Simulation summary

Within r2SCAN+rVV10, a loss peak (mostly the symmetric stretch of H bonded to Mo and Si) in the infrared difference spectrum (after less before, reacting groups only, field normal to the surface, 20 cm-1 line width) of the step Cl* + SiH3* → SiH3Cl (earlier: SiH3Cl dissociates at its bond to Cl) on uncovered (110) face of molybdenum (cell area 1.1 nm²) (remark: not checked against measurements; the product may have lower forms) is found to have a loss of infrared intensity per cell, expressed as that of a single line of equal height of 16 km/mol.
Within r2SCAN+rVV10, a loss peak (mostly the O-H stretch of OH bonded to Si) in the infrared difference spectrum (after less before, reacting groups only, field normal to the surface, 20 cm-1 line width) of the step O-Hf(C5H5)(OH)2* + H2O → O-Hf(OH)3* + CpH (earlier: HfCp(NMe2)3 binds at O-H and loses NMe2 as HNMe2, then H2O replaces the grafted group's NMe2 with OH, releasing HNMe2 (twice)) on α-cristobalite SiO<sub>2</sub>(101) with a single-silanol density of 4.9 nm⁻² (cell area 1.6 nm²) (remark: not checked against measurements; the product may have lower forms) is found to have a loss of infrared intensity per cell, expressed as that of a single line of equal height of 4.9 km/mol.
Within r2SCAN+rVV10, a loss peak (mostly the O-H stretch of hydrogen-bonded OH bonded to two Hf) in the infrared difference spectrum (after less before, reacting groups only, field normal to the surface, 20 cm-1 line width) of the step O-H* + SiMe3(NMe2) → O-SiMe3* + HNMe2 on HfO<sub>2</sub> (amorphous, surface OH: 6.7 nm⁻²) (cell area 1.2 nm²) (remark: not checked against measurements; one small patch, and a learned potential made the glass; the product may have lower forms) is found to have a loss of infrared intensity per cell, expressed as that of a single line of equal height of 7.5 km/mol.
Within r2SCAN+rVV10, a loss peak (mostly the scissor of NH2 bonded to Si) in the infrared difference spectrum (after less before, reacting groups only, field normal to the surface, 20 cm-1 line width) of the step Ru(dmbd)(CO)3 → Ru(dmbd)(CO)2* + CO (dmbd = 2,3-dimethylbutadiene) on β-Si3N4(0001) with 6.0 NH2 and 6.0 NH per nm² (1.5 nm² cell) (remark: not checked against measurements; the product may have lower forms) is found to have a loss of infrared intensity per cell, expressed as that of a single line of equal height of 98 km/mol.
A loss peak (mostly the O-H stretch of weakly hydrogen-bonded OH bonded to two Al) in the infrared difference spectrum (after less before, reacting groups only, field normal to the surface, 20 cm-1 line width) of the step O-SiMe3* + ZnEt2 → O-ZnEt* + SiMe3Et (earlier: SiMe3(NMe2) binds at O-H and loses NMe2 as HNMe2) on hydroxylated (0001) surface of α-Al<sub>2</sub>O<sub>3</sub> at a bridging OH coverage of 15.3 nm⁻² (cell area 1.4 nm²) was studied in r2SCAN+rVV10 (remark: not checked against measurements; the product may have lower forms), where its loss of infrared intensity per cell, expressed as that of a single line of equal height equals 54 km/mol.
Within r2SCAN+rVV10, a loss peak (mostly the antisymmetric deformation of CH3 bonded to N; the lower in wavenumber of 2 such) in the infrared difference spectrum (after less before, reacting groups only, field normal to the surface, 20 cm-1 line width) of the step O-H* + O-SiMe2(NMe2)* → (O)2SiMe2* + HNMe2 (earlier: SiMe2(NMe2)2 binds at O-H and loses NMe2 as HNMe2) on InGaZnO<sub>4</sub> (amorphous, surface OH: 6.9 nm⁻²) (cell area 1.2 nm²) (remark: not checked against measurements; one small patch, and a learned potential made the glass; the product may have lower forms) is found to have a loss of infrared intensity per cell, expressed as that of a single line of equal height of 3.1 km/mol.
A loss peak (mostly the Si-H stretch of SiH bonded to three Ge) in the infrared difference spectrum (after less before, reacting groups only, field normal to the surface, 20 cm-1 line width) of the step Si-H* + Hf(NEtMe)4 → Si-Hf(NEtMe)3* + HNEtMe on H-terminated Si<sub>0.5</sub>Ge<sub>0.5</sub>(100)-(2×1) (one H per dimer atom) (cell area 1.2 nm²) was studied in r2SCAN+rVV10 (remark: not checked against measurements; one random arrangement of the alloy; the product may have lower forms), where its loss of infrared intensity per cell, expressed as that of a single line of equal height equals 20 km/mol.
Within r2SCAN+rVV10, a loss peak (mostly the scissor of NH2 bonded to Si) in the infrared difference spectrum (after less before, reacting groups only, field normal to the surface, 20 cm-1 line width) of the step N-H* + Hf(NEtMe)4 → N-Hf(NEtMe)3* + HNEtMe on fully passivated Si(100)-2×1 with one NH<sub>2</sub> on each dimer atom along one side of the row and one H on each along the other (cell area 1.2 nm²) (remark: not checked against measurements; the product may have lower forms) is found to have a loss of infrared intensity per cell, expressed as that of a single line of equal height of 18 km/mol.